Simulation summary

We ran hybrid DFT (HSE06) on a missing O atom next to La incorporated on the Al sublattice in α-aluminum oxide (charge -1, spin 1/2, about C1 symmetry, nucleus: O with 3 Al at 1.79 to 1.90 Å and 1 La at 2.45 Å, 2.45 Å from the atom with the most spin) and found that its smallest-magnitude principal value of the ¹⁷O hyperfine tensor is -27.2 MHz, its principal component of A(¹⁷O) with the second-largest magnitude is -27.4 MHz, its oxygen-17 hyperfine interaction tensor eigenvalue farthest from zero is -43.2 MHz and its core contribution to the ¹⁷O Fermi contact term is 3.06 MHz.

When Sr incorporated on the Hf sublattice next to Sn incorporated on the Hf sublattice in monoclinic hafnia (charge -1, spin 1/2, about C1 symmetry, nucleus: O with 1 O at 2.12 Å and 3 Hf at 2.14 to 2.19 Å, with the most spin) is calculated with hybrid DFT (HSE06) (remark: this charge is never the stable one), the smallest-magnitude principal value of the ¹⁷O hyperfine tensor is 12.9 MHz, the principal component of A(¹⁷O) with the second-largest magnitude is 13.7 MHz, the oxygen-17 hyperfine interaction tensor eigenvalue farthest from zero is -245 MHz and the core contribution to the ¹⁷O Fermi contact term is 73.7 MHz.

When Cl incorporated on the O sublattice next to C incorporated on the O sublattice in β-gallium(III) oxide (charge 0, spin 1/2, on the O site with 3 Ga at a mean 1.91 Å and the O site with 4 Ga at a mean 2.01 Å, about Cs symmetry, nucleus: O with 4 Ga at 1.86 to 2.14 Å, 2.79 Å from the atom with the most spin, mean of 2 alike) is calculated with hybrid DFT (HSE06) (remark: this charge is never the stable one), the smallest-magnitude principal value of the ¹⁷O hyperfine tensor is -8.92 MHz, the principal component of A(¹⁷O) with the second-largest magnitude is -9.54 MHz, the oxygen-17 hyperfine interaction tensor eigenvalue farthest from zero is -26.3 MHz and the core contribution to the ¹⁷O Fermi contact term is 4.17 MHz.

When Mn incorporated on the La sublattice in hexagonal lanthana (P3̄m1) (charge 0, spin 2, about C1 symmetry, nucleus: O with 1 Mn at 1.93 Å and 3 La at 2.40 to 2.43 Å, 1.93 Å from the atom with the most spin) is calculated with hybrid DFT (HSE06), the smallest-magnitude principal value of the ¹⁷O hyperfine tensor is -1.14 MHz, the principal component of A(¹⁷O) with the second-largest magnitude is -3.46 MHz, the oxygen-17 hyperfine interaction tensor eigenvalue farthest from zero is 3.76 MHz and the core contribution to the ¹⁷O Fermi contact term is 0.27 MHz.

When a missing O atom next to Mg incorporated on the Zr sublattice in baddeleyite (zirconium dioxide) (charge +1, spin 1/2, on the O site with 3 Zr at a mean 2.09 Å, about C1 symmetry, nucleus: O with 3 Zr at 2.05 to 2.20 Å, 2.6 Å from the atom with the most spin) is calculated with hybrid DFT (HSE06) (remark: this charge is never the stable one), the smallest-magnitude principal value of the ¹⁷O hyperfine tensor is -3.75 MHz, the principal component of A(¹⁷O) with the second-largest magnitude is -4.18 MHz, the oxygen-17 hyperfine interaction tensor eigenvalue farthest from zero is -40.2 MHz and the core contribution to the ¹⁷O Fermi contact term is 10.1 MHz.

We ran hybrid DFT (HSE06) on H at an interstitial site next to W incorporated on the Hf sublattice in ordered Hf₀.₅Zr₀.₅O₂ (Pc) (polar orthorhombic phase, Hf and Zr in alternate (001) planes, charge 0, spin 1/2, about C1 symmetry, nucleus: O with 1 H at 2.08 Å, 1 W at 2.12 Å, 2 Zr at 2.14 to 2.32 Å and 1 Hf at 2.15 Å, 2.12 Å from the atom with the most spin) and found that its smallest-magnitude principal value of the ¹⁷O hyperfine tensor is -4.25 MHz, its principal component of A(¹⁷O) with the second-largest magnitude is 4.96 MHz, its oxygen-17 hyperfine interaction tensor eigenvalue farthest from zero is 9.65 MHz and its core contribution to the ¹⁷O Fermi contact term is 0.35 MHz.

We ran hybrid DFT (HSE06) on K at an interstitial site next to C incorporated on the O sublattice in low quartz (silica) (charge 0, spin 1/2, about C1 symmetry, nucleus: O with 2 Si at 1.61 to 1.62 Å, 2.79 Å from the atom with the most spin) and found that its smallest-magnitude principal value of the ¹⁷O hyperfine tensor is -5.96 MHz, its principal component of A(¹⁷O) with the second-largest magnitude is -5.99 MHz, its oxygen-17 hyperfine interaction tensor eigenvalue farthest from zero is -17.8 MHz and its core contribution to the ¹⁷O Fermi contact term is 2.91 MHz.